Calculated properties

We ran hybrid DFT (HSE06) on Ca(Sn) in Ti3Sn [Pm-3m, No. 221] (sublattice concentration 1/8) and found that its density of states within about 0.4 eV of the Fermi level is 0.858 states/eV per atom.